Calculated properties

DFT-HSE06 gives ZrGaCd2 (I4/mmm) (remark: without LO-TO splitting) an ω_max(Γ) of 193 cm^-1. DFT-r2SCAN predicts that ruthenium monosilicide (RuSi) (Pnma) has a bulk resistivity at room temperature of 35.9 μΩ·cm. Measurements on unstrained AlP (zincblende, F-43m) find an electron mobility of 80 cm²/(V s) (300 K, high-purity). PBEsol on HSE06 bands + spin-orbit coupling gives zinc-blende aluminum phosphide (F-43m) (-1.6% (111) biaxial strain) an electron mobility averaged over all directions at room temperature of 576.6 cm2/V·s, a 300 K electron mobility averaged within the strain plane of 531.1 cm2/V·s, a μn (300 K, normal to strain plane) of 667.4 cm2/V·s, a hole mobility μh at room temperature (averaged over directions) of 147.1 cm2/V·s, an average hole mobility in the strained plane at room temperature of 193.2 cm2/V·s and a μh,⊥ (⊥ to strained plane, T = 300 K) of 54.66 cm2/V·s. DFT-PBEsol gives Ga2AlPAs2 (I-4m2) a lowest q = 0 optical phonon frequency ν_opt (minus sign if imaginary) of 78.83 cm^-1. SevenNet-0 (machine-learned potential) predicts that MnRh2Ti (Fm-3m) has an E_form of -0.60 eV/atom. DFT-r2SCAN predicts that Fe2Pt3Ni (C2/m) has a theoretical energy gap of 0.00 eV. DFT-PBEsol predicts that LaMoN3 (P21/m) has an E_form of -0.96 eV/atom. DFT-HSE06 gives TiCoGe (P-62m) (+3.6% (0001) biaxial strain) a density of states within about 0.2 eV of the Fermi energy of 0.275 states/eV per atom, a spin polarisation near the Fermi level of 61.79 %, a largest on-site spin moment of 1.633 Bohr magnetons and a mean in-plane normal stress in the tension-positive convention of -5.119 GPa. SevenNet-0 (machine-learned potential) predicts that Cd2Fe3Si (R-3m) (+1.6% biaxial strain in the (0001) plane) has a lowest q = 0 optical phonon frequency ν_opt (minus sign if imaginary) of 86.72 cm^-1. vdW-DF-cx predicts that SrAu2Zn (R-3m) (at the lattice parameters of SrRh2Zn) has a lowest q = 0 optical phonon frequency ν_opt (minus sign if imaginary) of 71.18 cm^-1. vdW-DF3-opt2 predicts that LaNb2Ru3 (P4/mmm) (+2.4% biaxial strain parallel to (100), zero out-of-plane strain) has a density of states within about 0.2 eV of the Fermi energy of 0.712 states/eV per atom. DFT-r2SCAN predicts that Cu2CdGeS3Se (Cm) has an average electron effective mass of 0.11 m_e. DFT-PBEsol gives LiNbO2 (P63/mmc) (-3% uniaxial strain along [11-20], other dimensions held) (remark: without LO-TO splitting) an ω_max(Γ) of 726 cm^-1. HISS gives Ga2NSb (Pmc21) a theoretical energy gap of 0.00 eV. HLE16 predicts that HfRuI6 (P-31m) (-1.5% biaxial strain in the (0001) plane) has a theoretical smallest valence-to-conduction band gap at the same k-point of 1.277 eV. MS1 predicts that cesium ozonide (CsO3) (P21) (remark: doubtful: it includes the strain energy of another functional's geometry) has an E_form of -0.60 eV/atom. PET-OMat-S (machine-learned potential) gives In2Ga2SbAs3 (R3m) a stiffness matrix element C44 of 23.96 GPa, a Poisson's ratio from the Hill-averaged bulk and shear moduli of 0.268, a Vickers hardness (empirical model) of 4.084 GPa, a longitudinal wave velocity of the polycrystalline aggregate of 4.034 km/s, a polycrystalline shear wave velocity of 2.269 km/s and a ΘD (elastic) of 246.7 K. r2SCAN+D3(BJ) gives GaAl4P5 (I-4) (remark: doubtful) an average electron effective mass of 0.33 m_e. DFT-r2SCAN predicts that MgMnPt2 (Pmmm) (+1.5% [110] uniaxial strain) has a cell length a of 3.478 Å, a lattice parameter b of 4.187 Å, a unit-cell parameter c of 4.186 Å, a density of 12.79 g/cm^3, an average nearest-neighbor distance ⟨dNN⟩ of 2.721 Å and a min. Mg–1NN distance of 2.721 Å. DFT-r2SCAN gives YLuO2H2 (P-4m2) (remark: without LO-TO splitting) an ω_max(Γ) of 1203 cm^-1. DFT-r2SCAN predicts that Al5PAs3Sb (Imm2) (remark: doubtful) has an average electron effective mass of 0.36 m_e. HSEsol predicts that AuCu2Zn (I-4m2) has a density of states within about 0.2 eV of the Fermi energy of 0.228 states/eV per atom and a Fermi-surface average of vF of 14.12 10⁵ m/s. DFT-PBEsol gives palmierite-type Ba3Nb2O8 (R-3m) an orientationally averaged electronic relative permittivity εr,∞ of 3.888, a long-wavelength refractive index n∞ averaged over polarisation directions of 1.972 and an extraordinary minus ordinary refractive index of 0.035. r2SCAN+SOC gives Sc2In3N5 (Imm2) an average electron effective mass of 0.27 m_e. PET-OMat-S+D3(BJ) (machine-learned potential) predicts that Mg3ZnTe4 (P-43m) has a direction-averaged lattice contribution to the thermal conductivity at room temperature of 7.654 W m⁻¹ K⁻¹ and an average lattice thermal conductivity of the isotopically pure crystal at room temperature of 7.875 W m⁻¹ K⁻¹. vdW-DF-C09 gives MgSrAu2Zn2 (P-3m1) a density of states within about 0.2 eV of the Fermi energy of 0.378 states/eV per atom. GFN1-xTB (tight binding) predicts that B2PAs (P-4m2) (at 16 GPa) has a theoretical energy gap of 1.43 eV. DFT-HSE06 gives Na4SrAs2 (R-3m) an average electron effective mass of 0.11 m_e. OFR2 predicts that CaYIr2Ga (Imm2) ([001]–[100] shear strain: +1.5%) has a theoretical energy gap of 0.00 eV. PBEsol+D3 gives Zn4STe3 (I-42m) a volume of 25.5 A^3/atom. SCAN predicts that MoIr (P4/mmm) (at the lattice parameters of VIr) has a density of states within about 0.2 eV of the Fermi energy of 0.371 states/eV per atom and a Fermi-surface average of vF of 8.983 10⁵ m/s. DFT-PBEsol predicts that SrCaNI (P-3m1) (-0.5% (0001) biaxial strain) has a theoretical energy gap of 2.01 eV.